* calcium bismuth oxide (Ca₆BiO₈) (space group #225): r2SCAN R at λ = 450 nm 14 %, R at λ = 550 nm 11 %, R at λ = 633 nm 10 %, R at λ = 650 nm 10 %